Simulation summary

HSE predicts that a thin (110)-oriented layer of WRu3Al2 (~8 Å slab cut parallel to {110} of the cubic parent structure, with Cu occupying the outermost Al sites) has a computed energy gap of 0.00 eV.

HSE predicts that a thin (101)-oriented layer of Ti2WSi2 (around 11 Å in thickness, indices relative to the ordered structure's axes, outermost Ti exchanged for Nb) has a computed energy gap of 0.00 eV.

r²SCAN gives a (101) film of BaCaAsF (about 8 Å thick (on the ordered crystal's own axes), with Zn for the outermost Ca) a computed energy gap of 1.32 eV.

optPBE-vdW gives the (101) surface of Pt4Au (I4/m) (10.0-Å-thick slab) a computed energy gap of 0.00 eV.

DFT-LDA gives the (110) surface of YRuRhSn (F-43m) (6.9-Å-thick slab) a computed energy gap of 0.00 eV.

GGA-PBEsol gives α-PbO2 (Pbcn) a computed energy gap of 0.00 eV. As measured, PbO2 (β, P42/mnm) has an optical gap of 1.7 eV.

HSE gives the (10-10) surface of Sc3IrRh2Sn3 (P-62m) (6.4-Å-thick slab) a computed energy gap of 0.00 eV.

HSE predicts that the (10-10) surface of CoNiAs (P-62m) (20.8-Å-thick slab) has a computed energy gap of 0.00 eV.

HSE06+D3(BJ) predicts that an atomically thin sheet of HfTiSnS6 (Cm) (layer count 2) has a computed energy gap of 1.50 eV.

HSE gives a (0001) film of V (about 11 Å thick, with Mn for the outermost V) a computed energy gap of 0.00 eV.

HISS gives the (100) surface of CdZn4S4Se (I-4m2) (3.9-Å-thick slab) a computed energy gap of 3.87 eV.

HSE predicts that the (10-10) surface of Sc4RhCu2Ga (R-3m) (5.3-Å-thick slab) has a computed energy gap of 0.00 eV.

r²SCAN predicts that Ba2InGaO5 (Cm) has a computed energy gap of 2.51 eV.

HSE gives the (11-20) surface of In4GaAsSb4 (R3m) (6.7-Å-thick slab) a computed energy gap of 0.72 eV.

r2SCAN+rVV10 gives the (10-10) surface of MgCuP (P-62m) (5.4-Å-thick slab) a computed energy gap of 0.00 eV.

PBEsol+DMFT predicts that NbMoAs2 (Pc) has a computed energy gap of 0.00 eV.

HSE predicts that the (001) surface of VGe2O6 (C2/c) (10.4-Å-thick slab) (remark: doubtful: the run may have ended in a false, metastable or unconverged electronic or spin state) has a computed energy gap of 0.00 eV.

DFT-LDA predicts that PuPt2Si2 (P4/nmm) (remark: not the ground state) has a computed energy gap of 0.00 eV.

HSE12+SOC gives the (001) surface of WMo2Si6 (Fmmm) (6.8-Å-thick slab) a computed energy gap of 0.00 eV.

BEEF-vdW gives the (001) surface of WNiSi (Pnma) (10.4-Å-thick slab) a computed energy gap of 0.00 eV.

TASK gives a sheet of TaFeTe2 (P3m1) (1 layer) a computed energy gap of 0.00 eV.

HSE gives the (100) surface of CaCu2Zn2 (I4/mmm) (4.1 Å film) a computed energy gap of 0.00 eV.

HSE gives the (10-10) surface of Sc3AgIn2 (P-3m1) (12.8-Å-thick slab) a computed energy gap of 0.00 eV.

HSE gives the (10-11) surface of Ta6Al7 (R-3m) (4.4 Å film) a computed energy gap of 0.00 eV.

r2SCAN+SOC predicts that the (110) surface of NbW2Mo8 (C2/m) (8.3-Å-thick slab) has a computed energy gap of 0.00 eV.

HSE predicts that the (11-20) surface of TaSn2 (P6_222) (11.6-Å-thick slab) has a computed energy gap of 0.00 eV.

HSE gives the (101) surface of AuAgIn4 (P4/mmm) (11.3 Å film) a computed energy gap of 0.00 eV.

optB86b-vdW predicts that Mn3Re3Cd2Ge4 (Cmmm) has a computed energy gap of 0.00 eV.

r²SCAN gives PtSe (P6_3/mmc) a computed energy gap of 0.00 eV.

vdW-DF-cx gives TaCo4Al5 (P4/mmm) a computed energy gap of 0.00 eV.

r2SCAN+rVV10 predicts that the (010) surface of Cs2NiPo2 (Immm) (12.6 Å film) has a computed energy gap of 0.00 eV.

DFT-LDA gives HfTi2TaS2Te5Se (Pm) a computed energy gap of 0.00 eV.